DFT results

formula; case; functional; remark; result
amorphous In-Ga oxide (In:Ga = 2:1); "O atom (bonded to 3 In and 1 Ga; 2.82 Å from the defect) at an O vacancy holding one H (charge -1; as H on metal; the missing O was bonded to 2 In and 1 Ga; nearest metals In at 1.9 Å, In at 2.0 Å, Ga at 2.8 Å, In at 3.4 Å and In at 3.4 Å)"; DFT-r2SCAN; "such values missed their lab check; a learned potential made the glass; it may ionize in a larger cell; metals trap two of the electrons, and in HSE06 such forms are almost never as stable as charge +1; includes a lasting rearrangement of the glass"; "C_Q(¹⁷O) 2.82 MHz; EFG tensor asymmetry 0.14"
intermediate in the aqueous cleavage of the Ge-Si bond of Ge(SiH3)3-SiH3 (a cluster model of SiGe) by F⁻ with NH4⁺; "3 further explicit waters, etchant at 1 mol/L, its parts already together, direct path with no adduct; at this point: with the bond broken and a new group on the center"; B3LYP-D4/C-PCM; -; Ge-Si bond distance (bond to the leaving group) 4.249 Å